the reaction Ru(PhEt)(chd)* → Ru(cyclo[C(CHCH3)CHCHCHCHCH])(chd)* + H* on Ru(0001), PhEt: ethylbenzene, chd: 1,3-cyclohexadiene by RPBE//rev-vdW-DF2 (remark: the reactant is unbound in this method, so this means little) => forward activation barrier from the adsorbed reactant 0.45 eV
the reaction CCHCHCCCHO* → CCHCHCCCO* + H* on Mo(111) by RPBE//rev-vdW-DF2 => forward activation barrier from the adsorbed reactant 0.59 eV